Computed values

Calculations on the band of the C-C stretch of C bonded to three C and Ru (mixed with the antisymmetric deformation of CH3 bonded to C; one mode per cell) at the reacting site after the step Ru(dmbd)(CO)3 → Ru(dmbd)(CO)2* + CO* (dmbd = 2,3-dimethylbutadiene) on bare Mo(110) (1.1 nm² cell) with r2SCAN+rVV10 (remark: not checked against measurements; the product may have lower forms) yield an IR intensity per cell with the field normal to the surface of 5.9 km/mol.
Calculations on the band of the rock of CH3 bonded to Si (mixed with the antisymmetric Si-C stretch of CH3 bonded to Si; the 2nd highest in wavenumber of 3 such; one mode per cell) at the reacting site after the step SiMe3(NMe2) → SiMe3* + NMe2* on GaN(10-10), clean surface (1.0 nm² per periodic cell) with r2SCAN+rVV10 (remark: not checked against measurements; the product may have lower forms) yield an IR intensity per cell with the field normal to the surface of 0.1 km/mol.
Calculations on the band of the rock of CH3 bonded to Si (mixed with the antisymmetric Si-C stretch of CH3 bonded to Si; the 2nd highest in wavenumber of 3 such; 2 modes per cell) at the reacting site before the step SiMe3* → SiMe2* + Me* (earlier: SiMe3(NMe2) dissociates at its bond to NMe2) on adsorbate-free Al(111) (1.1 nm² per periodic cell) with DFT-PBEsol (remark: not checked against measurements) yield an IR intensity per cell with the field normal to the surface of 0.3 km/mol.
With DFT-PBEsol, we obtain for the band of the O-H stretch of hydrogen-bonded OH bonded to two Al (the higher in wavenumber of 2 such; one mode per cell) at the reacting site before the step O-SiMe3* + TiCl4 → O-TiCl3* + SiMe3Cl (earlier: SiMe3(NMe2) binds at O-H and loses NMe2 as HNMe2) on hydroxylated α-Al2O3(0001) (15.3 bridging OH/nm²) (1.4 nm² per periodic cell) (remark: not checked against measurements; rough, from few k-points) an in-plane IR intensity per cell (x + y) of 81 km/mol.
Calculations on the band of the skeletal bend at C bonded to Mo and O (mixed with the skeletal bend at Mo bonded to five C and O; skeletal bend at O bonded to C and Hf; the 4th highest in wavenumber of 4 such; one mode per cell) at the reacting site after the step Mo(CO)6 → Mo(CO)5* + CO on hydroxylated monoclinic HfO2(-111) with terminal and bridging OH densities of 2.3 and 2.3 nm⁻² respectively (1.3 nm² per periodic cell) with DFT-PBEsol (remark: not checked against measurements; the product may have lower forms) yield an IR intensity per cell with the field normal to the surface of 0.1 km/mol.
With r2SCAN+rVV10, we obtain for the band of the Si-O stretch of O bonded to Mo and Si (mixed with the Mo-O stretch of O bonded to Mo and Si; one mode per cell) at the reacting site after the step O-MoOCl3* + H2S → O-MoOCl2(SH)* + HCl (earlier: MoOCl4 binds at O-H and loses Cl as HCl) on α-cristobalite SiO2(101) surface with 4.9 single silanol groups per nm² (1.6 nm² per periodic cell) (remark: not checked against measurements; the product may have lower forms) an IR intensity per cell with the field normal to the surface of 450 km/mol.
With r2SCAN+rVV10, we obtain for the band of the antisymmetric C-H stretch of CH3 bonded to Zn (2 modes per cell) at the reacting site after the step Zn(CH3)2(g) + H* → ZnCH3* + CH4(g) (at a surface P atom; with one H on each dimer) on In0.5Ga0.5P(001)-(2×2):H (1.3 nm² per periodic cell) (remark: not checked against measurements; the product may have lower forms) an IR intensity per cell with the field normal to the surface of 1.4 km/mol.
Calculations on the band of the symmetric C-H stretch of CH3 bonded to Si (3 modes per cell) at the reacting site after the step Si-H* + SiMe3(NMe2) → Si-SiMe3* + HNMe2 on dimerized Si(100) slab (2×1 reconstruction, one terminal H per dimer atom) (1.2 nm² per periodic cell) with r2SCAN+rVV10 (remark: not checked against measurements; the product may have lower forms) yield an IR intensity per cell with the field normal to the surface of 5.8 km/mol.
With r2SCAN+rVV10, we obtain for the band of the wag of SH2 bonded to Zn (the 3rd highest in wavenumber of 3 such; one mode per cell) at the reacting site after the step S-H* + MoO2Cl2 → S-MoO2Cl* + HCl on zinc-blende ZnS(110), with one H2S for each top Zn, a third of them split into SH and H (1.2 nm² cell) (remark: not checked against measurements; the product may have lower forms) an IR intensity per cell with the field normal to the surface of 3.5 km/mol.
Calculations on the band of the N-H stretch of weakly hydrogen-bonded NH bonded to two Si (one mode per cell) at the reacting site after the step Ru(dmbd)(CO)3 → Ru(dmbd)(CO)2* + CO (dmbd = 2,3-dimethylbutadiene) on β-Si3N4(0001) with 6.0 NH2 and 6.0 NH per nm² (1.5 nm² cell) with r2SCAN+rVV10 (remark: not checked against measurements; the product may have lower forms) yield an IR intensity per cell with the field normal to the surface of 5.6 km/mol.
With r2SCAN+rVV10, we obtain for the band of the skeletal bend at C bonded to O, two Ru and W (the 2nd highest in wavenumber of 3 such; one mode per cell) at the reacting site before the step W(CO)5* → W(CO)4* + CO* (earlier: W(CO)6 dissociates at its bond to CO) on bare Ru(0001) (1.0 nm² cell) (remark: not checked against measurements) an IR intensity per cell with the field normal to the surface of 0.0 km/mol.
Calculations on the band of the Ga-O stretch of OH bonded to Ga (the lower in wavenumber of 2 such; one mode per cell) at the reacting site before the step O-H* + Si(OEt)4 → O-Si(OEt)3* + EtOH on InGaZnO4 (amorphous, surface OH: 6.9 nm⁻²) (1.2 nm² per periodic cell) with DFT-PBEsol (remark: not checked against measurements; one small patch, and a learned potential made the glass; rough, from few k-points) yield an in-plane IR intensity per cell (x + y) of 1.5 km/mol.
Calculations on the band of the in-plane vibration of H bonded to three Rh (the higher in wavenumber of 2 such; one mode per cell) at the reacting site before the step Et* + H* → C2H6 (earlier: C2H6 dissociates at a bond to H) on bare Rh(111) (1.0 nm² cell) with DFT-PBEsol (remark: not checked against measurements) yield an IR intensity per cell with the field normal to the surface of 0.0 km/mol.
With rev-vdW-DF2, we obtain for the band of the bend of OH bonded to Ti (mixed with the Ti-O stretch of OH bonded to Ti; the 2nd highest in wavenumber of 4 such; 2 modes per cell) on anatase-phase TiO2(001) with 4.7 monodentate OH per nm² (1.3 nm² per periodic cell) (remark: not checked against measurements; the real surface's full reconstruction is left out) an IR intensity per cell with the field normal to the surface of 21 km/mol.
With DFT-PBEsol, we obtain for the band of the Si-Cl stretch of Cl bonded to Ir and Si (mixed with the bend of IrH bonded to 9 Ir and Si; symmetric Ir-Si stretch of SiH bonded to Cl and two Ir; the lower in wavenumber of 2 such; one mode per cell) at the reacting site before the step SiH2Cl* → SiH2* + Cl* (earlier: SiH2Cl2 dissociates at its bond to Cl) on adsorbate-free Ir(111) (1.0 nm² per periodic cell) (remark: not checked against measurements; one H had left the Si atom beforehand, which the equation doesn't show) an IR intensity per cell with the field normal to the surface of 0.2 km/mol.
Calculations on the band of the bend of SiH bonded to two Ge (mixed with the bend of H bonded to two Si; the lower in wavenumber of 2 such; one mode per cell) at the reacting site after the step Cl* + H* → HCl(g) (with both atoms from the first of two neighbouring top atoms that aren't dimerised (SiH-Cl and SiH-H); each site atom also has an outer H) on otherwise H-covered Ge(001)-2×1, with its top layer of Si (2.6 nm² cell) with r2SCAN+rVV10 (remark: not checked against measurements; the product may have lower forms) yield an IR intensity per cell with the field normal to the surface of 0.0 km/mol.
Calculations on the band of the antisymmetric N-H stretch of weakly hydrogen-bonded NH2 bonded to Al (3 modes per cell) at the reacting site before the step N-H* + Hf(NEtMe)4 → N-Hf(NEtMe)3* + HNEtMe on AlN(10-10) surface with each top-layer Al capped by one NH2 and each top-layer N by one H (0.9 nm² per periodic cell) with r2SCAN+rVV10 (remark: not checked against measurements) yield an IR intensity per cell with the field normal to the surface of 0.9 km/mol.
Calculations on the band of the O-H stretch of OH bonded to three La (one mode per cell) at the reacting site after the step O-H* + O-HfCl3* → (O)2HfCl2* + HCl (earlier: HfCl4 binds at O-H and loses Cl as HCl) on La2O3(0001) (hexagonal, hydroxylated, 10.0 OH/nm²) (1.2 nm² per periodic cell) with DFT-PBEsol (remark: not checked against measurements; one of several forms of this termination; the product may have lower forms) yield an IR intensity per cell with the field normal to the surface of 15 km/mol.
Calculations on the band of the Mo-O stretch of O bonded to Mo (one mode per cell) at the reacting site after the step MoO2Cl2 → MoO2Cl* + Cl* on pristine (010) face of beta-Ga2O3 (1.4 nm² per periodic cell) with DFT-PBEsol (remark: not checked against measurements; other bonds also changed, which the equation doesn't show; the product may have lower forms; rough, from few k-points) yield an in-plane IR intensity per cell (x + y) of 25 km/mol.
Calculations on the band of the rock of CH3 bonded to N (the 2nd highest in wavenumber of 3 such; 2 modes per cell) at the reacting site after the step SiMe3(NMe2) → SiMe3* + NMe2* on bare Ag(111) (1.2 nm² cell) with DFT-PBEsol (remark: not checked against measurements; the product may have lower forms) yield an IR intensity per cell with the field normal to the surface of 0.1 km/mol.